AMSET without the carriers' screening of phonons (r2SCAN's bands fitted to HSE06's, with spin-orbit coupling) run on TaAuCu2Te4 (No. 111), temperature: 600, bands: hse06, carriers: electrons, doping: 19 finished: AMSET-predicted Seebeck coefficient α at 600 K for 10¹⁹ cm⁻³ electron doping = -417 uV/K, AMSET-calculated power factor (PF) at 600 K, maximised over electron concentration = 16.3 μW/(cm K²), AMSET-calculated best-axis power factor (PF) at 600 K, maximized over electron concentration = 21.9 μW/(cm K²), best-to-worst-axis S²σ ratio at 600 K from AMSET, at the electron concentration that maximizes the best-axis S²σ = 4.0, peak n-type ZT at 600 K with an assumed lattice thermal conductivity = 0.68